Simulation summary

Formula	Symmetry	Functional	Volume per atom [A^3/atom]
Ge₂SeSn₂Te₃	P4mm	PET-OMat-S (machine-learned potential)	29
CsPd₂Rb₃Se₄	Cm	DFT-r2SCAN	30